Computed values

At the DFT (LDA) level, monolayer ZrSSe on monolayer SnSe2, S-Zr-Se from the bottom, in the stacking halfway between AbC AcB and AbC BaC (stacking listed bottom to top, anions in uppercase, layers strained to a common in-plane lattice constant) (remark: not checked against measurements) shows a total energy minus that of the AbC AcB-stacked structure of 2.96 meV per unit cell, a vdW gap d_vdW (atomic plane to atomic plane) of 2.965 Å and an electrostatic potential of the top vacuum region relative to the bottom one of -161.2 mV.
At the r²SCAN+rVV10 level, a bilayer of HfSSe (S-Hf-Se from the bottom) with its upper layer shifted 5/6 of the cell's long diagonal from AbC CbA stacking (sites lettered from the bottom, anions in capitals, AbC AcB is at 1/3) (remark: not checked against measurements) shows a total energy minus that of the AbC AcB-stacked structure of 36.89 meV per unit cell, a vdW gap d_vdW (atomic plane to atomic plane) of 3.441 Å and an electrostatic potential of the top vacuum region relative to the bottom one of -118.5 mV.
According to r²SCAN+rVV10, an antiparallel bilayer of CdI2 with its top layer displaced by 1/6 of the long cell diagonal from AbC CbA stacking (sites lettered from the bottom, anions in capitals, AbC AcB is at 1/3) (remark: not checked against measurements) has a total energy minus that of the AbC AcB-stacked structure of 46.80 meV per unit cell, a vdW gap d_vdW (atomic plane to atomic plane) of 3.915 Å and an electrostatic potential of the top vacuum region relative to the bottom one of 0.8 mV.
According to RPA@PBEsol on r²SCAN+rVV10 geometries, ZrS2 under HfSSe (Se-Hf-S from the bottom), AbC BaC-stacked bilayer (stacking listed bottom to top, anions in uppercase, layers strained to a common in-plane lattice constant) (remark: not checked against measurements; sensitive to the layer spacing, which this method didn't relax) has a total energy minus that of the AbC AcB-stacked structure of 10.33 meV per unit cell.